RPBE gives a single Ni adatom on two layers of pseudomorphic Ni on Cu(100) (remark: the same calculation in r2SCAN+rVV10 missed its lab check on metal adatoms; the added element's arrangement is assumed) an adatom adsorption energy, E_ads = E(slab+atom) − E(slab) − E(atom) of -3.540 eV.

RPBE gives a single Ru adatom on two layers of pseudomorphic Ta on Mo(110) (remark: the same calculation in r2SCAN+rVV10 missed its lab check on metal adatoms; the added element's arrangement is assumed) an adatom adsorption energy, E_ads = E(slab+atom) − E(slab) − E(atom) of -6.117 eV.

r²SCAN+rVV10 predicts that a single Co adatom on Co(0001) with Cu in a quarter of its top layer (remark: this method missed its lab check on metal adatoms; the added element's arrangement is assumed) has an adatom adsorption energy, E_ads = E(slab+atom) − E(slab) − E(atom) of -3.906 eV.

HSE06+D3(BJ)//r²SCAN+rVV10 predicts that an isolated Rh atom on F–Si(111) with one F bonded to every outermost Si atom (remark: the same calculation in r2SCAN+rVV10 missed its lab check on metal adatoms; it lies within the top layers, so is no ordinary adatom; may depend on the cell and k-mesh; an idealized termination) has an adatom adsorption energy, E_ads = E(slab+atom) − E(slab) − E(atom) of -4.286 eV.

r²SCAN+rVV10 predicts that a single Co adatom on Ru(0001) under 3% of biaxial compression (remark: this method missed its lab check on metal adatoms) has an adatom adsorption energy, E_ads = E(slab+atom) − E(slab) − E(atom) of -3.920 eV.

rev-vdW-DF2 predicts that an adsorbed Al monomer on TiN(111) with a full NH overlayer that continues the N sublattice (remark: the same calculation in r2SCAN+rVV10 missed its lab check on metal adatoms; an idealized termination) has an adatom adsorption energy, E_ads = E(slab+atom) − E(slab) − E(atom) of -3.424 eV.

DFT-PBEsol gives a single molybdenum atom on the (110) face of aluminum (remark: the same calculation in r2SCAN+rVV10 missed its lab check on metal adatoms; the adatom is metastable, as it's lower once it enters or rearranges the surface) an adatom adsorption energy, E_ads = E(slab+atom) − E(slab) − E(atom) of -5.509 eV.

r²SCAN+rVV10 predicts that a single Cu adatom on θ-TaN(0001), with a full layer of NH in the places of the next N (remark: this method missed its lab check on metal adatoms; the program warned about an electronic state; the slab's magnetism may be an artefact; an idealized termination) has an adatom adsorption energy, E_ads = E(slab+atom) − E(slab) − E(atom) of -2.009 eV.

DFT-PBEsol gives a single Ir adatom on Ir(111) (remark: the same calculation in r2SCAN+rVV10 missed its lab check on metal adatoms) an adatom adsorption energy, E_ads = E(slab+atom) − E(slab) − E(atom) of -6.134 eV.

DFT-PBEsol predicts that a single Mo adatom on the Ta(110) surface whose outermost layer is one-quarter Pt (remark: the same calculation in r2SCAN+rVV10 missed its lab check on metal adatoms; the added element's arrangement is assumed) has an adatom adsorption energy, E_ads = E(slab+atom) − E(slab) − E(atom) of -5.770 eV.

DFT-PBEsol predicts that a single Cl adatom on W(110) (remark: not checked against measurements) has an adatom adsorption energy, E_ads = E(slab+atom) − E(slab) − E(atom) of -4.512 eV.

RPBE predicts that a Rh self-adatom on Rh(111) with 25 at.% In in the outermost layer (remark: the same calculation in r2SCAN+rVV10 missed its lab check on metal adatoms; the added element's arrangement is assumed) has an adatom adsorption energy, E_ads = E(slab+atom) − E(slab) − E(atom) of -3.701 eV.

r²SCAN+rVV10 gives a lone W adatom on an octahedrally coordinated (1T) HfS2 monolayer (remark: this method missed its lab check on metal adatoms) an adatom adsorption energy, E_ads = E(slab+atom) − E(slab) − E(atom) of -4.336 eV.

HSE06+D3(BJ)//r²SCAN+rVV10 gives a single Mo adatom on diamond(111), with one H on each top C atom (remark: the same calculation in r2SCAN+rVV10 missed its lab check on metal adatoms; the adatom is metastable, as it's lower once it enters or rearranges the surface; it has partly or wholly broken a bond of the surface) an adatom adsorption energy, E_ads = E(slab+atom) − E(slab) − E(atom) of -0.401 eV.